Within DFT-HSE06, Ca4SrO5 (space group I4/m) is found to have a computed smallest direct gap of 5.239 eV and a hole mass (harmonic mean over directions) of 0.856 m_e.